First-principles data

crystal	system	method	remark	result
α-Al₂O₃ (0001) surface after substituting 2 Cl for O at 2.9 per square nanometre, starting from the bare surface	recoil ejection of AlCl from the surface, kick along the outward normal to the group fragment of 1 Al and 1 Cl as a whole, which has 2 Al-O and 2 Al-Cl bonds to the surface and whose Al lies 1.64 Å below the highest atom, 1.37 nm² cell at 0 K, one trajectory after a recoil of 9.496 eV, the departing fragment being the kicked atoms with any ligands that hung on them, less any that have broken away	r²SCAN molecular dynamics	may be off, as the trajectory didn't conserve energy well	peak binding force on the escaping fragment 4.69 eV/Å; rise of the departing fragment at the maximum attractive force 0.67 Å
4H-SiC	vanadium atom occupying a silicon lattice site complexed with the silicon vacancy, 4H polytype, charge -2, spin 1/2, on the hexagonal site of Si and the quasi-cubic site of Si, about C1 symmetry, nucleus: Si with 4 C at 1.83 to 1.91 Å, 1.83 Å from the atom with the most spin, the lower in isotropic coupling's size of 2 such	HSE06 hybrid DFT	the ground state is unsure; the isotropic part lacks core polarization	isotropic hyperfine interaction with the ²⁹Si nucleus 27.7 MHz; anisotropic ²⁹Si hyperfine constant b (A∥ = a + 2b) 0.56 MHz
Ni(CH2CHCH2)Cp adsorbed on Ni/Si-terminated NiSi(111) precovered with 7.8 Ni per nm²	1.16 nm² cell	r²SCAN+rVV10//rev-vdW-DF2	the same calculation in rev-vdW-DF2 missed its lab check on clean surfaces; it binds differently on the clean surface	adsorption energy difference from the bare surface (positive if weaker) -2.13 eV
adsorbed NO on the (100) surface of rhodium	slab cell with a surface area of 1.16 nm²	rev-vdW-DF2	-	mean adsorption energy per adsorbate at 0.9 per nm² (negative values mean binding) -2.74 eV; mean adsorption energy per adsorbate at 3.4 per nm² (negative values mean binding) -2.76 eV; mean adsorption energy per adsorbate at 5.2 per nm² (negative values mean binding) -2.71 eV; mean adsorption energy per adsorbate at 6.9 per nm² (negative values mean binding) -2.70 eV; mean adsorption energy per adsorbate at 8.6 per nm² (negative values mean binding) -2.67 eV; mean adsorption energy per adsorbate at 10.3 per nm² (negative values mean binding) -2.60 eV